DFT results

Formula & Symmetry & System & Functional & Electronic DOS in a window of about ±0.2 eV centered on the Fermi energy [states/eV per atom] \\
\hline
Al$_{3}$CoRhRu & P3m1 & - & DFT-HSE06 & 0.179 \\
RuTi$_{2}$(100) surface & I4/mmm & film thickness 6.1 Å & DFT-HSE06 & 0.737 \\
BiLa$_{3}$S$_{2}$(11-20) surface & P-3m1 & film thickness 6.4 Å & DFT-HSE06 & 0.345 \\
Al$_{3}$ZnBa(100) surface & I-4m2 & film thickness 8.9 Å & DFT-HSE06 & 0.432 \\
ZnRh$_{2}$(001) surface & I4/mmm & film thickness 10.9 Å & DFT-PBEsol & 1.725 \\
NiZr$_{2}$AsP(11-20) surface & P6$_{3}$/mmc & film thickness 7.6 Å & DFT-PBEsol & 0.664 \\
Ru$_{2}$Si & - & (010)-oriented film, approximately 8 Å thick & DFT-HSE06 & 0.344 \\
Nb8Pd & Fmmm & (001) surface, 13.7 Å film & DFT-PBEsol & 1.135 \\
SrCu2AsSb & P4/nmm & - & DFT-PBEsol & 0.364 \\
SnInAu$_{2}$ & - & (11-20)-oriented film, around 8 Å in thickness, indices relative to the ordered structure's axes & DFT-PBEsol & 0.390 \\
Zr2AgAl2 & P4/mbm & (100) surface, 13.2 Å film & HISS & 0.364 \\
BiNb$_{5}$ & Cmmm & - & DFT-HSE06 & 0.563 \\